DFT results

Within SevenNet-l3i5 (machine-learned potential), ZnGa2O4 spinel is found to have a lowest optical phonon at the zone centre (negative if imaginary) of 115.1 cm⁻¹. Within PET-OMat-S (machine-learned potential), FeZnB8 in C2/m, no. 12 is found to have a lowest optical phonon at the zone centre (negative if imaginary) of 65.78 cm⁻¹. BaMg2P2 in P-3m1, no. 164 (-1.2% (10-10) biaxial strain) was studied in PBE, where its lowest optical phonon at the zone centre (negative if imaginary) equals 103.7 cm⁻¹. Within rigid-ion Morse (force field), ordered Sn0.5Ge0.5O2 in Cmmm, no. 65 (+2.4% [010] uniaxial strain) is found to have a lowest optical phonon at the zone centre (negative if imaginary) of 153.0 cm⁻¹. Within PBE+D3(BJ), LiPbAlAs2 in Pmmm, no. 47 is found to have a lowest optical phonon at the zone centre (negative if imaginary) of 32.10 cm⁻¹. WO3 in Pm-3m (+1% biaxial strain in the (110) plane) was studied in PBEsol, where its lowest optical phonon at the zone centre (negative if imaginary) equals -308.0 cm⁻¹. Within MACE-MPA-0 (machine-learned potential), HfGe2WO8 in Cmm2, no. 35 is found to have a lowest optical phonon at the zone centre (negative if imaginary) of 95.70 cm⁻¹. CaF2 in Fm-3m was studied in revPBE, where its lowest optical phonon at the zone centre (negative if imaginary) equals 208.9 cm⁻¹. wurtzite InP in P63mc, no. 186 (+4.5% uniaxial deformation along [0001], cell otherwise fixed) was studied in PET-OMat-S (machine-learned potential), where its lowest optical phonon at the zone centre (negative if imaginary) equals 56.34 cm⁻¹. CrF2 in P21/c, no. 14 (+1.2% (100) biaxial strain) was studied in r²SCAN+rVV10, where its lowest optical phonon at the zone centre (negative if imaginary) equals 43.84 cm⁻¹. Sn2GeSi in Pmm2 (-1% biaxial strain in the (001) plane) was studied in LDA, where its lowest optical phonon at the zone centre (negative if imaginary) equals 46.76 cm⁻¹. Within PET-OMAD-S (machine-learned potential), Zn5Ga3 in R-3m, no. 166 is found to have a lowest optical phonon at the zone centre (negative if imaginary) of 17.22 cm⁻¹. Within r²SCAN, YTaO4 in P-4m2, no. 115 is found to have a lowest optical phonon at the zone centre (negative if imaginary) of -179.1 cm⁻¹. ordered Ga1.5Al0.5BN3 in Cm, no. 8 was studied in PET-OMAD-S (machine-learned potential), where its lowest optical phonon at the zone centre (negative if imaginary) equals 82.14 cm⁻¹. L12 PdCu3 in Pm-3m (+2% biaxial strain in the (111) plane, other dimensions held) was studied in MEAM (force field), where its lowest optical phonon at the zone centre (negative if imaginary) equals 110.8 cm⁻¹. Within PBEsol, FeB2 in Pnma is found to have a lowest optical phonon at the zone centre (negative if imaginary) of 252.0 cm⁻¹.